Computed values

At the PBE level, the (10-10) face of hexagonal RbC8 (P6/mmm, hexagonal) (film 17.2 angstroms in thickness) shows a nearest-neighbor distance averaged over all atoms of 1.615 Å, a distance between the top and bottom atomic planes of the slab of 18.21 Å and a smallest interatomic separation of 1.430 Å. At the PBEsol level, the (010) surface of CdHgZn2S4 (Cm) (3.9 Å film) shows a calculated minimum direct energy gap of 2.406 eV. According to PBEsol, a neutral interstitial H atom (H_i) in chalcopyrite CuGaS2 (I-42d, tetragonal) (vs. pure elements, 32 atoms/cell) has a formation energy E_f of 1.53 eV. At the PBEsol level, a neutral interstitial Li atom (Li_i) in monoclinic YScAl4N6 (Cm, monoclinic) (vs. pure elements, 36 atoms/cell) shows a formation energy E_f of 1.99 eV.